Formula; Space group; System; Theory; Remark; Result
Mg2FePN4; Fmm2; -; vdW-DF-C09; -; net magnetic moment μ 0.0 Bohr magnetons per atom
ordered FeCoPd2As1.5P0.5; Fmm2; -; hybrid DFT (HSE06); -; mean atomic volume 13 Å^3/atom
MnNi7; Im-3m; -; hybrid DFT (HSE06); -; calculated VBM–CBM gap 0.0 eV
Sr2Ca2Sb2Te; I4/mmm; -; DFT-PBEsol; -; hole effective mass mh* harmonically averaged over directions 0.206 m₀
Mg2BiSbN4; Pmn2_1; -; DFT (r2SCAN); -; calculated VBM–CBM gap 1.2 eV
GaIn3N3As; P3m1; -; DFT (r2SCAN); -; "elastic stiffness constant C44 22.80 GPa; νH 0.347; polycrystalline longitudinal sound velocity 4.942 km/s; transverse elastic wave velocity in the polycrystal 2.395 km/s; θD^el 310.7 K"
TiW4Si3C8; P3m1; -; MS-B86bl; -; mean atomic volume 12 Å^3/atom
InSb3S2Te4; Pm; biaxially strained by +2% in the (001) plane, cell otherwise fixed; HSE06+D3; -; "calculated direct band gap 1.112 eV; E_strained − E_unstrained 5.900 meV/atom; average in-plane stress (σxx + σyy)/2 (tensile > 0) 1.488 GPa"
Co6ZnGe; P4/mmm; non-spin-polarized; DFT (LDA); doubtful: it includes the strain energy of another functional's geometry; energy relative to the ferromagnetically initialized state 94.56 meV per Co atom
pseudobrookite-type Ga2TiO5; -; -; revTPSS; doubtful: it includes the strain energy of another functional's geometry; enthalpy of formation -2.3 eV per atom
Ag7Tl; Fm-3m; -; hybrid DFT (HSE06); -; calculated VBM–CBM gap 0.0 eV
Fe2P-type Pd2Ge; -; -; r²SCAN+rVV10; -; calculated VBM–CBM gap 0.0 eV
V3NiS6; R-3; -; DFT-PBEsol; -; enthalpy of formation -0.9 eV per atom
MgMn2NbO6; P1; -; DFT-PBEsol; -; enthalpy of formation -2.2 eV per atom
Ti4BC; Imma; -; DFT (r2SCAN); -; density of electronic states g(E) within roughly 0.4 eV on either side of the Fermi level 0.634 states/eV per atom
Ag8Li; P-3m1; uniaxial strain ∥ [0001]: -2.25%; MN15-L; -; density of electronic states g(E) within roughly 0.2 eV on either side of the Fermi level 0.265 states/eV per atom
ordered Sr0.5Ca0.5AgAs0.5P0.5; P-3m1; +1.5% equibiaxial strain in (0001); DFT-PBEsol; -; mean atomic volume 22 Å^3/atom
Nb4Mn; I4/m; -; DFT (r2SCAN); -; "ρ 8.567 g cm⁻³; mean nearest-neighbour distance 2.707 Å; a-axis lattice constant 7.211 Å; c 3.180 Å; mean bond length between the Nb site and its 14 nearest neighbours 2.971 Å"
MnAl6Pb2; P-62m; -; DFT-PBEsol; -; lowest ω_opt(Γ) (< 0 if imaginary) 43.26 1/cm
Sc3SnO2; P6_3/mmc; -; DFT (r2SCAN); -; bulk modulus B 129 GPa
BaCa2Cu2Si2; R-3m; on the lattice of BaCa2Cu2Ga2; DFT-PBEsol; -; density of electronic states g(E) within roughly 0.2 eV on either side of the Fermi level 0.514 states/eV per atom
BaPbSn2O6; Amm2; -; SevenNet-l3i5 (machine-learned potential); -; lowest ω_opt(Γ) (< 0 if imaginary) 43.50 1/cm
AlIn3Ga4P6Sb2; Pm; -; DFT (r2SCAN); -; "a-axis lattice constant 7.096 Å; b lattice parameter 4.097 Å; c 13.62 Å; ρ 4.597 g cm⁻³; mean nearest-neighbour distance 2.455 Å; lattice angle β of the conventional cell 100.0 deg"
Zr2TiS4Se2; P3m1; uniaxial strain ∥ [11-20]: +3%; rev-vdW-DF2; -; mean atomic volume 22 Å^3/atom